First-principles data

thallium lead sulfide TlPb₇S₈ (Fm-3m, no. 225) by GGA-PBEsol => ρ_calc 7.79 g/cm^3, DOS(EF) 0.23 per eV per atom
C₄HgMgN₄S₄ (P-1, no. 2) by r²SCAN => ρ_calc 2.85 g/cm^3, cohesive energy (E_coh) 4.57 eV atom⁻¹
h-BN (P6₃/mmc, no. 194) by r²SCAN+D4 => ρ_calc 2.29 g/cm^3, energy above the convex hull of competing phases -1244 meV/atom; vs experimental value: density = 2.25 g/cm³ (layered, graphite-like)
β-INZr by r²SCAN+rVV10 => ρ_calc 6.10 g/cm^3, energy above the convex hull of competing phases 14 meV/atom, cohesive energy (E_coh) 5.73 eV atom⁻¹; vs experimental value: INZr (FeOCl type, Pmmn): density = 5.31 g/cm³ (X-ray density, X-ray powder diffraction)
Cu-Ga compound CuGa (P2₁3, no. 198) by r²SCAN => ρ_calc 8.13 g/cm^3, energy above the convex hull of competing phases 94 meV/atom, cohesive energy (E_coh) 3.39 eV atom⁻¹, DOS(EF) 0.16 per eV per atom
C₂MgO₆Ra (R-3m, no. 166) by r²SCAN => ρ_calc 4.89 g/cm^3, energy above the convex hull of competing phases -7 meV/atom, cohesive energy (E_coh) 5.85 eV atom⁻¹
CaMg3In4 (P4/mmm) by GGA-PBEsol => ρ_calc 5.07 g/cm^3, DOS(EF) 0.42 per eV per atom
Li-Ba-Au compound LiBa₄Au₂ (P3m1, no. 156) by r²SCAN => ρ_calc 5.06 g/cm^3, cohesive energy (E_coh) 2.85 eV atom⁻¹
GeNSr₂Zn (P2₁/m, no. 11) by r²SCAN+rVV10 => ρ_calc 4.74 g/cm^3, energy above the convex hull of competing phases 56 meV/atom, cohesive energy (E_coh) 3.56 eV atom⁻¹, DOS(EF) 0.40 per eV per atom
cesium niobium sulfide CsNbS₃ (P6₃mc, no. 186) by r²SCAN+rVV10 => ρ_calc 3.87 g/cm^3, energy above the convex hull of competing phases 21 meV/atom, cohesive energy (E_coh) 4.67 eV atom⁻¹
AuSn2 (Pa-3) by r²SCAN => ρ_calc 9.56 g/cm^3, energy above the convex hull of competing phases 32 meV/atom, cohesive energy (E_coh) 3.37 eV atom⁻¹, DOS(EF) 0.60 per eV per atom; vs experimental value: AuSn2 (ε, orthorhombic, Pbca): density = 10.07 g/cm³
Cs2GaF5 (P4/mmm) by r²SCAN => ρ_calc 4.15 g/cm^3, energy above the convex hull of competing phases -5 meV/atom, cohesive energy (E_coh) 4.13 eV atom⁻¹